{"compound": "MoAl5", "space_group": "P6322", "system": "Mn substituting for Mo, 1 in 6", "method": "DFT (PBEsol)", "energy of substitution [eV]": 0.8}
{"compound": "V2SeS3H2", "space_group": "Pm, monoclinic", "method": "r2SCAN+D3(BJ)", "formation energy per atom [eV/atom]": -0.7}
{"compound": "CaTi4O8", "space_group": "R-3m, rhombohedral", "system": "neutral Ti monovacancy (V_Ti) (site 1 of 2), 26 atoms per supercell", "method": "DFT (PBEsol)", "density of states within about 0.4 eV of the Fermi energy [states/eV per atom]": 0.553}
{"compound": "tin ditelluride (SnTe2)", "space_group": "Pa-3, cubic", "system": "(110) surface, thickness t = 5.3 Å", "method": "DFT (LDA)", "remark": "doubtful: it includes the strain energy of another functional's geometry", "surface formation energy [J/m²]": 0.4}
{"compound": "MnFe14Zn", "space_group": "Cmmm", "system": "neutral Fe vacancy (site 1 of 6), 32-atom cell, from the pure elements", "method": "MACE-MPA-0 (machine-learned potential)", "E_f [eV]": 2.2}
{"compound": "ordered Ta0.25Nb0.75P", "space_group": "Cm, monoclinic", "system": "neutral Nb monovacancy (V_Nb) (site 1 of 3), relative to the pure elements, supercell of 24 atoms", "method": "DFT (r2SCAN)", "E_f [eV]": 4.7}
{"compound": "ordered Ta0.8Nb0.2Ir", "space_group": "P4/mmm, tetragonal", "method": "DFT (r2SCAN)", "a-axis lattice constant [angstrom]": 2.868, "c [angstrom]": 19.26}
{"compound": "Ta3MoAsP3", "space_group": "Amm2, orthorhombic", "method": "r2SCAN+SOC", "remark": "doubtful: it includes the strain energy of another functional's geometry", "formation energy per atom [eV/atom]": -0.8}
{"compound": "V3Cr", "space_group": "P4/mmm, tetragonal", "method": "optPBE-vdW", "V/N [Å³/atom]": 13}
{"compound": "V2MoPd", "space_group": "P4/mmm, tetragonal", "method": "HSE12s+SOC", "calculated bandgap [eV]": 0.0}
{"compound": "ZrTaC2", "space_group": "C2/m, monoclinic", "system": "neutral interstitial C (C_i), relative to the pure elements, supercell of 32 atoms", "method": "DFT (PBEsol)", "E_f [eV]": 4.0}
{"compound": "Zr2NbSi2", "space_group": "P4/mbm", "system": "(101) surface, 11.4 Å film", "method": "r2SCAN+D3(BJ)-ATM", "vacuum work function [eV]": 3.6}
{"compound": "BaRhPdSb2", "system": "film with its surfaces parallel to the (100) planes, ca. 9 Å thick, in the ordered crystal's own setting, outermost Rh sites occupied by Co", "method": "mBEEF", "net magnetic moment μ [μB per atom]": 0.2}
{"compound": "Co4Ga3Sn", "space_group": "R-3m, rhombohedral", "system": "Sb incorporated on the Sn sublattice (Sb_Sn), 1 of 4 replaced", "method": "DFT (PBEsol)", "density of states within about 0.4 eV of the Fermi energy [states/eV per atom]": 0.582, "spin polarization ratio near the Fermi energy [%]": 5.78, "maximum local spin moment [Bohr magnetons]": 0.626}
{"compound": "CaO4Cl2", "system": "neutral Ca monovacancy (V_Ca) in a sheet, relative to the pure elements, supercell of 28 atoms", "method": "optB88-vdW", "E_f [eV]": 9.5}
{"compound": "MgCuAs", "space_group": "P6_3mc, hexagonal", "method": "PET-OMat-S (machine-learned potential)", "formation energy per atom [eV/atom]": -0.3}